1. plutonium oxyfluoride in P4/nmm, (100) facet, 7.8 Å film: PBEsol (remark: doubtful) density of states within about 0.2 eV of the Fermi energy 1.561 states/eV per atom, spin polarisation of the electronic states near the Fermi level 100 %
2. AlInGa4SeS5 in Cm: r2SCAN+D3(BJ) direction-averaged hole mass mh (harmonic mean) 0.458 m₀, mixing enthalpy with respect to Cm In2Ga4SeS5 and Cm Al2Ga4SeS5 -0.988 meV atom⁻¹
3. purple plague (AuAl2) in Fm-3m, Sn on the Au site, 5% Sn: HSE06 density of states within about 0.4 eV of the Fermi energy 0.252 states/eV per atom
4. vanadium dioxide in I4/m: r2SCAN unit-cell parameter a 10.03 Å, c 2.839 Å, mass per unit volume 3.860 g/cm^3, avg. NN distance rNN 1.840 Å, min. internuclear distance 1.829 Å [experimental value: a = 8.476, c = 3.824 Å (VO2 (A_H)); VO2 (P21/c): density 4.65 g/cm³]